Computed values

rev-vdW-DF2//r2SCAN+rVV10 predicts that the reaction O-H* + Ti(NEtMe)4 → O-Ti(NEtMe)3* + HNEtMe (first ligand exchange) on α-cristobalite SiO2(101) at a hydroxyl coverage of 4.9 nm⁻² (one OH per silanol Si) (computational cell spanning 1.63 nm^2) (remark: not checked against measurements) has an adsorption energy E_ads of the reactant (negative = exothermic) of -1.09 eV, a reaction energy from separated reactants to separated products of -1.32 eV, a net energy change from isolated reactants to isolated products at the most favorable site examined of -1.69 eV, a reaction energy from isolated reactants to adsorbed products (before desorption) of -1.68 eV and a desorption energy of the gas-phase product of 0.35 eV.